{"compound": "La2AuGa2", "space_group": "C2/m", "method": "DFT (r2SCAN)", "resistivity times mean free path along worst axis [×10⁻¹⁶ Ω m²]": 43.7}
{"compound": "C17H15NS", "space_group": "P2_1, No. 4", "method": "r2SCAN+rVV10 shifted to the HSE06 gap", "refractive index at 589 nm (along b)": 1.68, "refractive index at 589 nm (at 3° from a)": 1.97, "refractive index at 589 nm (nearly perpendicular to the ab plane)": 2.28}
{"compound": "Y4Ga2O9", "space_group": "Pbcn, No. 60", "method": "DFT (r2SCAN)", "formation energy [eV/atom]": -3.25}
{"compound": "La2CoNi", "space_group": "R3m, No. 160", "method": "r2SCAN+rVV10", "net magnetic moment [μB/atom]": 0.00}